DFT results

Q: What does r2SCAN meta-GGA give for the Al–H complex (Al_Hf–H_i) in ordered Hf0.5Zr0.5O2 [Pc] (polar orthorhombic phase, alternating Hf/Zr (001) layers, charge state 0)?
A: The QTAIM charge of a single O atom 3.8 Å away from the defect centre is -1.35 e and the QTAIM charge of a single Zr atom 4.1 Å away from the defect centre is 2.67 e.

Q: What does r2SCAN on r2SCAN+rVV10 geometries give for an O atom (in C9H17HfN2O3; bonded to 2 O) of the adsorbed product of the step O-Hf(C5H5)(NMe2)2* + O3 → O-Hf(NMe2)2(C5H5O3)* (earlier: HfCp(NMe2)3 binds at O-H and loses NMe2 as HNMe2) on α-cristobalite SiO2(101) surface with 4.9 single silanol groups per nm² (θ = 0.61 nm⁻²) (remark: the product may have lower forms; less sure, as electrons probably drifted into a level that the hole pulls down)?
A: The QTAIM charge of O in the presence of the core hole, including the hole's charge is 0.02 e and the adsorbate Bader electron gain in the core-hole state (overstates charge transfer) is 0.09.

Task: estimate the r2SCAN on r2SCAN+rVV10 geometries result for an O atom (in CH3O3S; bonded to S, and to 2 Mo of the surface) of reacted MeSO3H (split into CH3O3S (on Mo) and H (on O)) on Mo(110) with one threefold-site O atom per two top-layer Mo atoms (2×1 periodicity) (θ = 0.89 nm⁻²) (remark: other products may be lower).
Answer: ground-state QTAIM charge of O -1.34 e, QTAIM charge of O in the presence of the core hole, including the hole's charge -0.81 e and adsorbate Bader electron gain in the core-hole state (overstates charge transfer) 0.35

Task: estimate the r2SCAN on r2SCAN+rVV10 geometries result for an O atom (bonded to C, and to Al of the surface) of intact adsorbed acetic acid on clean AlN(10-10) (θ = 1.08 nm⁻²) (remark: at best metastable, as a reacted form is lower).
Answer: ground-state QTAIM charge of O -1.34 e, QTAIM charge of O in the presence of the core hole, including the hole's charge -0.76 e and adsorbate Bader electron gain in the core-hole state (overstates charge transfer) 0.29

Task: estimate the r2SCAN meta-GGA result for the H–H complex (H_i–H_i) in sapphire (Al2O3) (q = +2).
Answer: QTAIM charge of a single O atom 2.4 Å away from the defect centre -1.64 e, QTAIM charge of a single Al atom 2.6 Å away from the defect centre 2.51 e, QTAIM charge of a single Al atom 3.0 Å away from the defect centre 2.52 e, QTAIM charge of a single O atom 3.1 Å away from the defect centre -1.69 e, QTAIM charge of a single O atom 3.2 Å away from the defect centre -1.69 e and QTAIM charge of a single O atom 3.3 Å away from the defect centre -1.69 e

Q: What does r2SCAN meta-GGA give for a Ge monovacancy (V_Ge) in α-quartz GeO2 (q = -4)?
A: The QTAIM charge of a single O atom 2.4 Å away from the defect centre is -1.24 e, the QTAIM charge of a single O atom 2.5 Å away from the defect centre is -1.23 e, the QTAIM charge of a single O atom 3.0 Å away from the defect centre is -1.24 e, the QTAIM charge of a single O atom 3.1 Å away from the defect centre is -1.23 e, the QTAIM charge of a single Ge atom 3.3 Å away from the defect centre is 2.42 e and the QTAIM charge of a single Ge atom 3.4 Å away from the defect centre is 2.42 e.

Q: What does r2SCAN on r2SCAN+rVV10 geometries give for an O atom (bonded to H and C, and to Hf of the surface; donating an H bond to O) of intact adsorbed EtOH on bare monoclinic-phase HfO2 (-111) substrate (θ = 0.76 nm⁻²)?
A: The ground-state QTAIM charge of O is -1.27 e, the QTAIM charge of O in the presence of the core hole, including the hole's charge is -0.76 e and the adsorbate Bader electron gain in the core-hole state (overstates charge transfer) is 0.22.

Q: What does r2SCAN on r2SCAN+rVV10 geometries give for an O atom (in CH3O2; bonded to H and C) of reacted HCOOH (turned into CH3O2 (with H from the slab, on Si)) on H-terminated Si(100)-(2×1) (one H per dimer atom) (θ = 0.85 nm⁻²) (remark: other products may be lower)?
A: The ground-state QTAIM charge of O is -1.22 e, the QTAIM charge of O in the presence of the core hole, including the hole's charge is -0.76 e and the adsorbate Bader electron gain in the core-hole state (overstates charge transfer) is 0.16.

Task: estimate the r2SCAN on r2SCAN+rVV10 geometries result for an O atom (bonded to Mo, and to Al and 2 Ru of the surface) of intact adsorbed MoOCl4 on clean RuAl(110) (θ = 1.00 nm⁻²) (remark: at best metastable, as a reacted form is lower).
Answer: ground-state QTAIM charge of O -1.18 e, QTAIM charge of O in the presence of the core hole, including the hole's charge -0.80 e and adsorbate Bader electron gain in the core-hole state (overstates charge transfer) 0.75

Q: What does r2SCAN on r2SCAN+rVV10 geometries give for an O atom (in ClMoO2; bonded to Mo, and to Ti of the surface; one of 2 alike) of the adsorbed product of the step MoO2Cl2 → MoO2Cl* + Cl* on clean TiN(100) (θ = 0.86 nm⁻²) (remark: the product may have lower forms)?
A: The ground-state QTAIM charge of O is -1.04 e, the QTAIM charge of O in the presence of the core hole, including the hole's charge is -0.71 e, the adsorbate Bader electron gain in the core-hole state (overstates charge transfer) is 0.80 and the highest minus lowest initial-state O 1s core-level shift (CLS) among like atoms is 0.21 eV.

Task: estimate the r2SCAN on r2SCAN+rVV10 geometries result for a surface O atom (bonded to H and 2 Zn; accepting an H bond from O; 0.1 Å above the adsorbate-free surface's top heavy atom) beside the adsorbed product of the step O-H* + Zr(NMe2)4 → O-Zr(NMe2)3* + HNMe2 on hydroxylated wurtzite ZnO(0001), with 5.6 bridging OH per nm² (coverage 0.92 per nm²) (remark: the slab has an unscreened polarization field; the product may have lower forms).
Answer: ground-state QTAIM charge of O -1.27 e and QTAIM charge of O in the presence of the core hole, including the hole's charge -0.83 e

Task: estimate the r2SCAN on r2SCAN+rVV10 geometries result for an O atom (bonded to C and Hf) of gaseous methoxo(methyl)bis(methylcyclopentadienyl)hafnium (Hf(MeCp)2Me(OMe)) (isolated-molecule calculation).
Answer: ground-state QTAIM charge of O -1.22 e and QTAIM charge of O in the presence of the core hole, including the hole's charge -0.71 e

Task: estimate the r2SCAN meta-GGA result for interstitial O next to interstitial O in beta-Ga2O3 [C2/m] (charge 0, on the O site with 3 Ga at 1.84 to 1.94 Å, atom: O with 1 O at 1.47 Å and 3 Ga at 1.93 to 2.24 Å, bonded to the defect's own O).
Answer: O Bader charge q (ground state) -0.76 e and shift in the QTAIM atomic charge of O from its value in the defect-free crystal 0.54 e

Q: What does r2SCAN on r2SCAN+rVV10 geometries give for an O atom (bonded to H and C, and to Ga of the surface) of intact adsorbed MeOH on clean GaAs(110) (θ = 0.74 nm⁻²)?
A: The ground-state QTAIM charge of O is -1.25 e, the QTAIM charge of O in the presence of the core hole, including the hole's charge is -0.81 e and the adsorbate Bader electron gain in the core-hole state (overstates charge transfer) is 0.28.

Q: What does r2SCAN on r2SCAN+rVV10 geometries give for an O atom (bonded to C; O-C 1.14 Å; one of 2 alike) of intact adsorbed dicobalt hexacarbonyl tert-butylacetylene on bare Rh(111) (coverage 1.01 per nm²) (remark: at best metastable, as a reacted form is lower)?
A: The ground-state QTAIM charge of O is -1.13 e, the QTAIM charge of O in the presence of the core hole, including the hole's charge is -0.72 e and the adsorbate Bader electron gain in the core-hole state (overstates charge transfer) is 0.90.

Q: What does r2SCAN on r2SCAN+rVV10 geometries give for an O atom (bonded to H and C, and to Ir of the surface; donating an H bond to O) of intact adsorbed iPrOH on Ir(111) with one fcc-bound O atom per four top-layer Ir atoms (2×2 periodicity) (θ = 0.98 nm⁻²)?
A: The ground-state QTAIM charge of O is -1.16 e, the QTAIM charge of O in the presence of the core hole, including the hole's charge is -0.78 e and the adsorbate Bader electron gain in the core-hole state (overstates charge transfer) is 0.32.